Simulation summary

| compound | case | theory | result |
|---|---|---|---|
| transition state in the aqueous cleavage of the As-O bond of As(OH)2-OAs(OH)2 (a cluster model of the native oxide of a III-V compound of As) by HF | 3 further explicit waters, etchant at 1 mol/L, direct path with no adduct; at this point: As-F forms, As-O breaks and 4 H transfers | B3LYP-D4/C-PCM | interatomic distance r(As-O) for the bond to the departing group 1.909 Å; magnitude of the unstable-mode frequency 540 cm⁻¹; interatomic distance r(As-F) for the developing bond 2.226 Å; ∠(forming bond, bond to LG) 168 deg |
| gaseous AsOBr2⁺ | singlet, rearranged, cation of: dibromooxoarsenic | ωB97X-D3(BJ) | r(As-O) 1.698 Å; minimum internuclear distance r_min(As–Br) 2.208 Å |